Simulation summary

r²SCAN predicts that YPd5Al4 in P4/mmm (+1.5% uniaxial strain along [100]) (remark: doubtful) has a density of states within about 0.2 eV of the Fermi energy of 0.371 states/eV per atom.
GGA-PBEsol predicts that Nb3Co4Ag in P3m1 has a density of states within about 0.2 eV of the Fermi energy of 1.150 states/eV per atom, a spin polarisation in the vicinity of the Fermi level of -42.05 % and a highest spin magnetic moment among all atomic sites of 1.727 μB.
HSE gives thortveitite-type Co₂O₇P₂ (spins 120° spiral) a magnetic moment of 0.00 μ_B/atom.
rev-vdW-DF2 predicts that monoclinic Al₃As₇Ga₄ in #5 (C2 order with 62% unlike pairs) (remark: doubtful: it includes the strain energy of another functional's geometry) has a heat of formation of -0.39 eV atom⁻¹.
HSE gives tetragonal Au₃Te₄V in #111 (remark: doubtful: it includes the strain energy of another functional's geometry) a heat of formation of -0.11 eV atom⁻¹.
CHGNet 0.3.0 (machine-learned potential) gives Fe5Co2Pt in R3m (+1.5% biaxial strain in the (0001) plane) a V/N of 12.4 Å³/atom.
r2SCAN+rVV10 gives orthorhombic Au₅PdZn₄ in #65 a V/N of 15.4 Å³/atom.
LDA predicts that tetragonal GeIr₆Sn in #125 (remark: doubtful: it includes the strain energy of another functional's geometry) has a heat of formation of -0.01 eV atom⁻¹.
GGA-PBEsol gives tetragonal Ba₆Bi₃N₂ in #139 (+2% uniaxial strain along [110], other dimensions held) a density of states within about 0.4 eV of the Fermi energy of 1.149 states/eV per atom, an E_strained − E_unstrained of 2.507 meV/atom and a uniaxial stress (tension positive) of 1.028 GPa.
r²SCAN predicts that monoclinic Ag₂HgS₂SnTe₂ in #5 (remark: doubtful: the gap is so narrow that the bands may be crossed or inverted) has a calculated minimum direct band gap of 0.138 eV.
GGA-PBEsol predicts that In3GaAl2P6 in C222 has a hole effective mass (harmonic mean over directions) of 0.223 m_e.
N12-SX gives a 2D form of Al₂Br₃P₃Si₂ a calculated minimum direct band gap of 3.493 eV.
GGA-PBEsol gives HfZr2VN4 in Cm (+0.75% uniaxial strain along [100]) a length of lattice vector a of 5.499 Å, a b-axis lattice constant of 3.149 Å, a c-axis lattice parameter of 10.29 Å, a crystal density of 8.868 g/cc, a mean distance to the closest neighbouring atom of 2.198 Å and a shortest N–neighbor distance in the first coordination shell of 2.122 Å.
PBEsol+DMFT gives MnP-type GePd a max. long-lived d moment (PM state) of 0.020 μB, a largest instantaneous d-electron local moment of 0.779 μB and a quasi-particle mass in units of the bare band mass of 1.016.
r²SCAN gives trigonal MgPd₂Si₂Sr in #164 a crystal density of 5.434 g/cc, a mean distance to the closest neighbouring atom of 2.665 Å, a length of lattice vector a of 4.275 Å, a c-axis lattice parameter of 7.355 Å and a mean distance d_avg of the 7 nearest atoms from the Pd site of 2.615 Å.
SCAN gives monoclinic Mn₂O₇P₂ in #14 a calculated Eg of 2.98 eV.